Within DFT-LDA, a sheet of CdMgCl4 is found to have an ionization potential of 8.30 eV. The (100) surface of TiWO5 (Pmn21) (7.6 Å film) was studied in GGA-PBEsol, where its ionization potential equals 7.00 eV. Within HSE, a two-dimensional (2D) nanosheet of SbInSeTe2 (remark: doubtful) is found to have an ionization potential of 5.24 eV. The (10-10) surface of In6P3SbAs2 (No. 157) (12.8 Å film) was studied in GGA-PBEsol, where its ionization potential equals 4.96 eV. The (110) surface of lithium metaborate (No. 122) (8.9 Å film) was studied in PW91, where its ionization potential equals 6.56 eV. Within PBE+D3(BJ), a sheet of CdZnCl4 (C2/m) (2 layers) is found to have an ionization potential of 7.85 eV. Within GGA-PBE, the (100) surface of Sr2ZrTiO6 (I4/m) (5.7 Å film) is found to have an ionization potential of 5.38 eV. The (0001) surface of potassium phosphide (No. 194) (20.3 Å film) was studied in revPBE+D3(BJ), where its ionization potential equals 1.94 eV. Within rev-vdW-DF2, a two-dimensional (2D) nanosheet of GeBiSbTe4 (No. 12) (2 layers) is found to have an ionization potential of 4.92 eV. Within GGA-PBE, the (11-20) surface of Mg2SSe (No. 160) (18.2 Å film) is found to have an ionization potential of 6.42 eV. A two-dimensional (2D) nanosheet of ε-indium monoselenide (2 layers) was studied in DFT-LDA, where its ionization potential equals 5.85 eV. Within GGA-PBEsol, a two-dimensional (2D) nanosheet of MoWS4 is found to have an ionization potential of 5.86 eV. Within GGA-PBEsol, the (010) surface of TiSiN2O (No. 9) (11.6 Å film) is found to have an ionization potential of 5.21 eV. Within HSE06@PBE, the (11-20) surface of CdZnSe2 (No. 160) (4.1 Å film) is found to have an ionization potential of 6.39 eV. Within HSE06@PBE, the (11-20) surface of w-BN (P63mc) (8.9 Å film) is found to have an ionization potential of 7.52 eV. Within GGA-PBEsol, the (110) surface of chalcopyrite cadmium germanium arsenide (8.4 Å film) is found to have an ionization potential of 4.98 eV. Within HSE06@PBE, a (110)-oriented film of cesium hexabromoplatinate (about 8 Å thick (on the ordered crystal's own axes)) is found to have an ionization potential of 7.23 eV. The (001) surface of TiMoN2O2 (No. 12) (6.3 Å film) was studied in optB88-vdW, where its ionization potential equals 6.42 eV. Within GGA-PBEsol, the (100) surface of HfVO4 (No. 65) (6.5 Å film) is found to have an ionization potential of 6.09 eV. Within GGA-PBEsol, the (11-20) surface of wurtzite aluminum phosphide (No. 186) (3.9 Å film) is found to have an ionization potential of 6.01 eV. Within GGA-PBEsol, the (11-20) surface of Mg3ZnS4 (No. 187) (6.3 Å film) is found to have an ionization potential of 5.68 eV. A two-dimensional (2D) nanosheet of In2SeS (No. 160) (4 layers) was studied in DFT-LDA (remark: doubtful), where its ionization potential equals 5.56 eV. The (11-20) surface of GaAlNP (No. 160) (5.3 Å film) was studied in GGA-PBEsol, where its ionization potential equals 5.31 eV. Within GGA-PBEsol, the (11-20) surface of InAlN2 (No. 156) (8.3 Å film) is found to have an ionization potential of 5.36 eV.